First-principles data

In0.1875Al0.5625Ga0.25N/AlxGa1−xN (x = 0.1875) heterostructure, pseudomorphic on GaN(0001) by HSE06 + SOC -> conduction band offset of Al0.1875Ga0.8125N with respect to In0.1875Al0.5625Ga0.25N 0.0921 eV, calculated band gap Eg of In0.1875Al0.5625Ga0.25N 3.52 eV, calculated band gap Eg of Al0.1875Ga0.8125N 3.57 eV